Simulation summary

We ran SCAN+rVV10 on CsTaSBr$_{4}$(100) surface in C2 (thickness t = 11.3 Å) and found that its electron affinity is 4.53 eV.
We ran DFT (r2SCAN) on Mn$_{3}$Ru$_{3}$ZnP$_{4}$ in P-6m2 and found that its lattice constant a is 7.182 Å and its lattice constant c is 3.287 Å.
We ran N12-SX on IrPTe(001) surface in P2$_{1}$/c (thickness t = 12.1 Å) (remark: doubtful: it includes the strain energy of another functional's geometry) and found that its surface energy is 1.18 J/m2.
We ran N12 on the (010) surface of ZrTi2SiO8 in Cmmm (9.7 Å film) and found that its ionization potential is 6.64 eV.
We ran DFT (r2SCAN) on Mg substituting for Ag in YAgAl in P3m1 (1 in 18) and found that its lattice constant a is 4.619 Å, its lattice constant c is 7.051 Å, its mean distance from the doped site to its 3 nearest neighbours is 2.751 Å and its change in volume per atom is 0.476 %.
We ran HISS on Er substituting for Al (site 2 of 5) in Ga3Al5N7P in P3m1 (1 in 15) and found that its calculated gap between filled and empty levels is 0.000 eV.
We ran r2SCAN+D3(BJ)-ATM on La$_{2}$ScInO$_{6}$(010) surface in P2$_{1}$/c (thickness t = 11.3 Å) and found that its ionization potential is 5.74 eV.
We ran DFT (r2SCAN) on pyroxene-type BiGaO$_{3}$(001) surface (thickness t = 5.0 Å) and found that its ionization potential is 5.26 eV.
When HfZr$_{4}$CN$_{4}$ in Imm2 is calculated with DFT (r2SCAN), the volume is 12.2 Å³/atom.
We ran hybrid DFT (HSE06) on a neutral H interstitial in CaInAlF6 in P312 (27-atom cell) and found that its calculated widest gap near the Fermi level is 2.136 eV, its calculated gap between filled and empty levels is 2.058 eV, its net spin moment of the cell is 1 μB and its largest spin moment on one atom is 0.217 μB.
When Sr2LaIr6Si6 in Fmmm is calculated with DFT (PBEsol) (remark: doubtful: it relaxed to a cell whose proportions differ from the given one's by over 8%), the formation energy is -0.96 eV/atom.
When CaZnPH(11-20) surface in R-3m (thickness t = 8.0 Å) is calculated with DFT (PBEsol), the surface energy is 0.82 J/m2.
When a two-dimensional (2D) nanosheet of Co$_{2}$AsTe$_{2}$ in P6$_{3}$/mmc (number of layers: 2) is calculated with HSE03, the density of states within about 0.2 eV of the Fermi level is 0.185 states/eV per atom.
When Co$_{3}$Ni in P6$_{3}$/mmc is calculated with DFT (LDA), the calculated band gap is 0.00 eV.
We ran hybrid DFT (HSE06) on CoGaGe(110) surface in F-43m (thickness t = 7.9 Å) and found that its work function is 4.65 eV.
When Pt$_{5}$Al(10-10) surface in P-62m (thickness t = 12.4 Å) is calculated with r2SCAN+SOC, the density of states within about 0.2 eV of the Fermi level is 0.902 states/eV per atom.
When the point defect $\mathrm{Sb_{Se}}$ in MgAl$_{2}$Se$_{4}$ in I-42m (substitution level 1/20) is calculated with hybrid DFT (HSE06), the calculated widest gap near the Fermi level is 1.358 eV, the calculated gap between filled and empty levels is 1.358 eV, the net spin moment of the cell is 1 μB and the largest spin moment on one atom is 0.350 μB.
We ran DFT (r2SCAN) on the (101) surface of Hf3Fe2In in P4/mmm (11.7 Å film) and found that its surface energy is 2.12 J/m2.
When MgLa2SiO6 in R-3 is calculated with PBEsol+D3, the calculated widest gap near the Fermi level is 3.839 eV and the calculated gap between filled and empty levels is 3.839 eV.
When Hf$_{3}$NbAl$_{2}$C$_{2}$(11-20) surface in P3m1 (thickness t = 4.8 Å) is calculated with DFT (r2SCAN), the surface energy is 2.46 J/m2.
When the point defect $\mathrm{V_{Al}}^{×}$ (site 3 of 5) in GaAl$_{5}$N$_{6}$ in Amm2 (supercell of 48 atoms) is calculated with DFT (PBEsol) (remark: doubtful: the moment doesn't fit the electron count, so bands are partly filled on this k-mesh), the net spin moment of the cell is 2.338 μB and the largest spin moment on one atom is 0.293 μB.
When Zr$_{4}$InGeN$_{2}$(11-20) surface in P-6m2 (thickness t = 8.1 Å) is calculated with DFT (r2SCAN), the mean distance to the nearest neighbour is 2.349 Å, the distance between the film's outermost nuclei is 6.580 Å and the shortest distance between two atoms is 2.087 Å.
When Ti$_{3}$C$_{2}$N(010) surface in Immm (thickness t = 6.4 Å) is calculated with DFT (r2SCAN), the surface energy is 1.68 J/m2.
We ran SOGGA11 on ZrAlNb$_{2}$C$_{3}$ in Cm and found that its calculated band gap is 0.00 eV.